Calculated properties

We ran r²SCAN+rVV10 on the band of the O-H stretch of weakly hydrogen-bonded OH bonded to Si (the higher in wavenumber of 2 such; 4 modes per cell) at the reacting site after the step O-H* + MoOCl4 → O-MoOCl3* + HCl on α-cristobalite SiO$_{2}$(101) slab bearing 4.9 single silanols (≡Si-OH) per square nanometer of surface (1.6 nm² supercell) (remark: such values missed their lab check in r2SCAN+rVV10; the product may have lower forms) and found that its position of the band's lowest-lying mode in the harmonic approximation is 3728 cm⁻¹, its position of the band's highest-lying mode in the harmonic approximation is 3792 cm⁻¹, its band position in the harmonic approximation with the electric vector perpendicular to the surface is 3777 cm⁻¹ and its ν̃_harm for in-plane polarised light is 3746 cm⁻¹.
We ran r²SCAN+rVV10 on the band of the torsion of OH bonded to Hf (mixed with the bend of OH bonded to Hf; 2 modes per cell) at the reacting site after the step Mo(CO)6 → Mo(CO)5* + CO on ($\bar{1}$11) facet of monoclinic HfO$_{2}$ hydroxylated to 2.3 terminal and 2.3 bridging OH sites per nm² (1.3 nm² supercell) (remark: such values missed their lab check in r2SCAN+rVV10; the product may have lower forms; less sure, as it couples to atoms that were held) and found that its position of the band's lowest-lying mode in the harmonic approximation is 564 cm⁻¹ and its position of the band's highest-lying mode in the harmonic approximation is 576 cm⁻¹.
We ran r²SCAN+rVV10 on the band of the C-H stretch of CH2 bonded to C and N (mixed with the symmetric C-H stretch of CH3 bonded to N; the lower in wavenumber of 2 such; 2 modes per cell) at the reacting site after the step Hf(NEtMe)4 → Hf(NEtMe)3* + NEtMe* on bare Si(100), with buckled dimers (p(2×2)) (1.2 nm² cell) (remark: the product may have lower forms) and found that its position of the band's lowest-lying mode in the harmonic approximation is 2909 cm⁻¹, its position of the band's highest-lying mode in the harmonic approximation is 2926 cm⁻¹, its band position in the harmonic approximation with the electric vector perpendicular to the surface is 2926 cm⁻¹ and its ν̃_harm for in-plane polarised light is 2909 cm⁻¹.
When the band of the Al-O stretch of OH bonded to two Al (mixed with the motion of the slab's own bonds; 3 modes per cell) at the reacting site after the step O-H* + HfCl4 → O-HfCl3* + HCl on α-Al$_{2}$O$_{3}$(0001) (hydroxylated, bridging OH: 15.3 nm⁻²) (1.4 nm² supercell) is calculated with r²SCAN+rVV10 (remark: such values missed their lab check in r2SCAN+rVV10; the product may have lower forms; less sure, as it couples to atoms that were held), the position of the band's lowest-lying mode in the harmonic approximation is 690 cm⁻¹, the position of the band's highest-lying mode in the harmonic approximation is 710 cm⁻¹, the band position in the harmonic approximation with the electric vector perpendicular to the surface is 704 cm⁻¹ and the ν̃_harm for in-plane polarised light is 699 cm⁻¹.
When the band of the bend of NH bonded to two Si (2 modes per cell) at the reacting site after the step N-H* + SiH3(NiPr2) → N-SiH3* + HNiPr2 on β-Si3N4(0001) with 6.0 NH2 and 6.0 NH per nm² (1.5 nm² cell) is calculated with r²SCAN+rVV10 (remark: such values missed their lab check in r2SCAN+rVV10; the product may have lower forms), the position of the band's lowest-lying mode in the harmonic approximation is 1183 cm⁻¹, the position of the band's highest-lying mode in the harmonic approximation is 1203 cm⁻¹, the band position in the harmonic approximation with the electric vector perpendicular to the surface is 1203 cm⁻¹ and the ν̃_harm for in-plane polarised light is 1192 cm⁻¹.
When the band of the rock of CH2 bonded to C and N (mixed with the rock of CH3 bonded to C; rock of CH3 bonded to N; the higher in wavenumber of 2 such; 2 modes per cell) at the reacting site after the step Ge-H* + Hf(NEtMe)4 → Ge-Hf(NEtMe)3* + HNEtMe on hydrogen-terminated germanium (100)-(2×1) with one hydrogen atom at each end of every dimer (1.3 nm² supercell) is calculated with r²SCAN+rVV10 (remark: the product may have lower forms), the position of the band's lowest-lying mode in the harmonic approximation is 1155 cm⁻¹ and the position of the band's highest-lying mode in the harmonic approximation is 1160 cm⁻¹.
We ran r²SCAN+rVV10 on the band of the scissor of OH2 bonded to Al (the lower in wavenumber of 2 such; 2 modes per cell) on AlN(0001) surface with 75% of the surface Al sites terminated by OH and 25% by H$_{2}$O (1.0 nm² supercell) (remark: the slab has an unscreened polarization field; noisy force constants) and found that its position of the band's lowest-lying mode in the harmonic approximation is 1527 cm⁻¹ and its position of the band's highest-lying mode in the harmonic approximation is 1548 cm⁻¹.